DFT results

crystal & space group & theory & volume per atom [Å³ per atom] \\
\hline
As$_2$Cl$_6$O & P$\bar{1}$ & r²SCAN+rVV10 & 26 \\